Simulation summary

Task: estimate the PET-OMat-S (machine-learned potential) result for Al1 Ga2 Zn9 (space group No. 2) (remark: doubtful: it relaxed to a cell whose proportions differ from the given one's by over 8%).
Answer: formation energy 0.0 eV per atom

Q: What does HSE06 give for Sc4Sb3Se (space group Pmm2)?
A: The formation energy is -1.3 eV per atom.

Q: What does r2SCAN+rVV10 give for Fe2 Mn1 Pt3 (space group No. 12) (remark: not the ground state)?
A: The formation energy is -0.4 eV per atom.

Task: estimate the HSE06 result for Cu3 Ta1 Ti4 (space group No. 123) (remark: doubtful: it relaxed to a cell whose proportions differ from the given one's by over 8%).
Answer: formation energy 0.0 eV per atom

Q: What does HSE06 give for Ag2 Al4 Cu1 Rh1 (space group No. 156)?
A: The formation energy is -0.4 eV per atom.

Task: estimate the PBEsol result for As2 Ga4 N1 P1 (space group No. 111).
Answer: formation energy -0.2 eV per atom

Task: estimate the MACE-MPA-0 (machine-learned potential) result for Mo3 Nb1 Pt1 Ta3 (space group No. 47).
Answer: formation energy -0.3 eV per atom

Q: What does PBEsol give for C4 Hf1 Sn1 Zr2 (space group No. 156)?
A: The formation energy is 0.0 eV per atom.